Crystal; Space group; System; Functional; Remark; Result
NbTa5C6; P-3m1; Hf_Nb, 1 in 4; HSE; -; substitution energy E_sub -0.8 eV
Mg2Zn2S3Se; Pm; neutral Se-on-S antisite (site 1 of 3), 32-atom cell; revPBE0; -; "calculated max. energy gap near EF 4.178 eV; calculated E_LUMO − E_HOMO 4.178 eV"
RhRuTaGe; I-4m2; -; r2SCAN+D3(BJ); -; formation enthalpy -0.5 eV/atom
RbCo3O6; -; (010) film, about 13 Å thick (on the ordered crystal's own axes); r²SCAN; -; magnetic moment 0.3 μB/atom
ZnLaMg; P-62m; -; GGA-PBEsol; without LO-TO splitting; highest Γ-point phonon frequency 260 cm-1
Ag2Li4NaKI8; Cm; -; r²SCAN; -; "relative permittivity εr (electronic contribution, averaged over directions) 3.151; static refractive index n(0) averaged over directions 1.775"
NbRbAsO5Cl; P4/nmm; -; MS0; doubtful: it includes the strain energy of another functional's geometry; formation enthalpy -2.1 eV/atom
Al7Au16Ge; Cmmm; middle pair; r2SCAN+D3(BJ); -; "N(E) within ~0.4 eV of EF 0.228 states/eV per atom; defect–defect interaction energy (negative if attractive) -0.037 eV"
SnGe14C; P3m1; neutral Ge vacancy (site 13 of 14), 48-atom cell, from the pure elements; GGA-PBEsol; -; ΔEf 0.9 eV
BiSbSSeTe; C2/m; -; SevenNet-0 (machine-learned potential); doubtful: it includes the strain energy of another functional's geometry; formation enthalpy -0.3 eV/atom
ScYN2; C2/m; -; PET-MAD-S 1.6 (machine-learned potential); -; formation enthalpy -2.1 eV/atom
Ni5PdFe4; Pmmm; V_Ni^{0} (site 2 of 3), 40-atom cell; r²SCAN; -; "average outward breathing displacement of the defect's nearest neighbours -0.020 Å; maximum host-atom displacement 0.051 Å"
Pt5S5Se4Te; P3m1; O_i^{0}, 45-atom cell, from the pure elements; HSE06+D3(BJ); doubtful: it includes the strain energy of another functional's geometry; ΔEf -1.0 eV
α-diplatinum silicide; -; -; AM05; -; N(E) within ~0.4 eV of EF 0.268 states/eV per atom
InPd2RhSc4; R-3m; Li_Pd, 1 in 8; GGA-PBEsol; -; substitution energy E_sub 1.5 eV
In2MgGeN4; I-42m; Cu_Mg, 1 in 5; r²SCAN; -; "net spin magnetic moment per cell 1 Bohr magnetons; maximum spin magnetic moment on a single atom 0.530 Bohr magnetons"